First-principles data

| crystal | functional | remark | adatom binding energy at the foot of the step, relative to the free atom (negative if bound) [eV] |
|---|---|---|---|
| stepped Au(100) surface with a single Ir adatom at a close-packed step | PBEsol | the same calculation in r2SCAN+rVV10 missed its lab check on metal adatoms; the adatom is metastable, as it's lower once it enters or rearranges the surface; functionals disagree on its spin | -5.543 |
| stepped Al(100) surface with a single Ir adatom at a close-packed step | RPBE | the same calculation in r2SCAN+rVV10 missed its lab check on metal adatoms; the adatom is metastable, as it's lower once it enters or rearranges the surface | -7.557 |
| a single In adatom at a B step (with a triangular microfacet) of Cu(111) | r2SCAN+rVV10 | this method missed its lab check on metal adatoms | -3.503 |
| a single Ti adatom at a B step (with a triangular microfacet) of Ir(111) | PBEsol | the same calculation in r2SCAN+rVV10 missed its lab check on metal adatoms | -7.948 |
| isolated Al adatom at the A-type step (square microfacet) of Rh(111) | PBEsol | the same calculation in r2SCAN+rVV10 missed its lab check on metal adatoms | -5.977 |
| single In adatom at a triangular-microfacet step edge (B step) on the (111) face of Pt | RPBE | the same calculation in r2SCAN+rVV10 missed its lab check on metal adatoms; the program warned about an electronic state | -3.596 |
| stepped Ag(100) surface with a single Sb adatom at a close-packed step | PBEsol | not checked against measurements | -3.772 |
| stepped W(110) surface with a single Zr adatom at a close-packed step | r2SCAN+rVV10 | this method missed its lab check on metal adatoms; the slab's magnetism may be an artefact | -7.207 |
| a single Ti adatom at a B step (with a triangular microfacet) of Hf(0001) | PBEsol | the same calculation in r2SCAN+rVV10 missed its lab check on metal adatoms; functionals disagree on its spin | -5.392 |
| isolated Hf adatom at the A-type step (square microfacet) of Ru(0001) | RPBE | the same calculation in r2SCAN+rVV10 missed its lab check on metal adatoms | -7.412 |
| single Ir adatom at a triangular-microfacet step edge (B step) on the (0001) face of Mg | r2SCAN+rVV10 | this method missed its lab check on metal adatoms; the adatom is metastable, as it's lower once it enters or rearranges the surface | -6.630 |
| isolated Sb adatom at the A-type step (square microfacet) of Zn(0001) | PBEsol | not checked against measurements | -3.636 |
| stepped Ta(110) surface with a single Sb adatom at a close-packed step | PBEsol | not checked against measurements | -5.595 |
| single Mo adatom at a triangular-microfacet step edge (B step) on the (0001) face of Zr | RPBE | the same calculation in r2SCAN+rVV10 missed its lab check on metal adatoms; the adatom is metastable, as it's lower once it enters or rearranges the surface; the program warned about an electronic state; the slab's magnetism may be an artefact | -4.925 |
| single Ta adatom at a triangular-microfacet step edge (B step) on the (0001) face of Re | r2SCAN+rVV10 | this method missed its lab check on metal adatoms | -8.326 |
| a single Zr adatom at an A step (with a square microfacet) of Co(0001) | r2SCAN+rVV10 | this method missed its lab check on metal adatoms | -6.601 |